LC-ωPBE gives a near-interface Si dangling bond with three Si back-bonds at HfSiO₄/Si(001) (0.6 Å into the Si from interface 1, the upper (001) face of Si against HfSiO4, total charge 0, reaction: Si• + HF → Si-F + H) (remark: one path at one site in one model; the released atom ends up bonded, not free; more than one step, with one saddle converged; not checked against measurements) a transition-state energy relative to the isolated neutral dangling bond and gas-phase HF of 0.90 eV.

LC-ωPBE predicts that a Ga DB backed by three N atoms near the interface of SiO₂ with the polar faces of GaN (0.7 Å into the GaN from interface 1, the Ga face, (0001), of GaN against SiO2, total charge 0, reaction: among the atoms of Ga• + HF, a step that breaks Ga-O, Ga-F, Ga-O and O-H and forms Ga-F and H-H) (remark: one path at one site in one model; a more direct path may be much lower; an end point may not be fully relaxed; may include a change elsewhere in the stack; more than one step, with one saddle converged; not checked against measurements) has a transition-state energy relative to the isolated neutral dangling bond and gas-phase HF of 0.16 eV.

r2SCAN+rVV10 predicts that an In dangling-bond defect (two In–P back bonds, one In–O) in the interfacial region of Al₂O₃ on In-terminated InP(001) (0.4 Å into the InP from interface 2, the lower cation-terminated (001) face of InP against Al2O3, total charge 0, reaction: among the atoms of In• + HF, a step that breaks In-O, In-O, Al-O and O-H and forms In-O, In-O, In-O and O-H) (remark: one path at one site in one model; a more direct path may be much lower; not checked against measurements) has a transition-state energy relative to the isolated neutral dangling bond and gas-phase HF of 0.15 eV.

RPBE predicts that a threefold-coordinated As with a dangling bond (bonded to one Al, one Ga and one In) near the interface of Al₂O₃ on As-terminated (001) In₀.₅Ga₀.₅As (1.1 Å into the In0.5Ga0.5As from interface 1, the upper As-terminated (001) face of In0.5Ga0.5As against Al2O3, total charge 0, reaction: among the atoms of As• + HF, a step that breaks F-H and forms As-H) (remark: one path at one site in one model; a more direct path may be much lower; not checked against measurements) has a transition-state energy relative to the isolated neutral dangling bond and gas-phase HF of 0.76 eV.

HISS predicts that a Si dangling bond (backed by three N) near the interface of Si3N4 on the polar faces of Al0.25Ga0.75N (5.1 Å into the amorphous Si3N4 from interface 2, the N face, (000-1), of Al0.25Ga0.75N against Si3N4, total charge 0, reaction: Si• + HF → Si-F + H) (remark: one path at one site in one model; a higher saddle may be missing; more than one step, with one saddle converged; not checked against measurements) has a transition-state energy relative to the isolated neutral dangling bond and gas-phase HF of 0.27 eV.

HISS gives dangling bond on a germanium atom with two Ge and one O nearest neighbors, in the vicinity of the Al₂O₃/Ge(001) interface (0.3 Å into the Ge from interface 2, the lower (001) face of Ge against Al2O3, total charge 0, reaction: Ge• + HF → Ge-F + H) (remark: one path at one site in one model; the released atom ends up bonded, not free; not checked against measurements) a transition-state energy relative to the isolated neutral dangling bond and gas-phase HF of 0.15 eV, an E_FS relative to neutral DB + HF(g) of -0.07 eV and a reaction energy referenced to isolated reactants, with the products fully separated of 1.64 eV.

r²SCAN gives Si dangling bond with mixed Ge/O/Si backbonding near the interface of a HfO₂/SiO₂ stack on Si₀.₇₅Ge₀.₂₅(001) pseudomorphic to Si (0.6 Å into the Si0.75Ge0.25 from interface 1, the upper (001) face of Si0.75Ge0.25 against SiO2, total charge 0, reaction: Si• + HF → Si-F + H) (remark: one path at one site in one model; the released atom ends up bonded, not free; not checked against measurements) a transition-state energy relative to the isolated neutral dangling bond and gas-phase HF of 0.74 eV, an E_FS relative to neutral DB + HF(g) of -1.12 eV and a reaction energy referenced to isolated reactants, with the products fully separated of -0.13 eV.

RPBE predicts that a Si dangling bond (backed by two O and one Si) near the interface of SiO2 on Si(110) (1.4 Å into the amorphous SiO2 from interface 1, total charge 0, reaction: Si• + HF → Si-F + H) (remark: one path at one site in one model; the released atom ends up bonded, not free; more than one step, with one saddle converged; not checked against measurements) has a transition-state energy relative to the isolated neutral dangling bond and gas-phase HF of 0.46 eV.

RPBE gives a Si dangling bond (backed by three Si, a centre of the Pb family) near the interface of Si4O5N2 on Si(001) (0.9 Å into the Si from interface 1, total charge 0, reaction: Si• + HF → Si-F + H) (remark: one path at one site in one model; a route with other bond changes is lower; the released atom ends up bonded, not free; not checked against measurements) a transition-state energy relative to the isolated neutral dangling bond and gas-phase HF of 1.54 eV.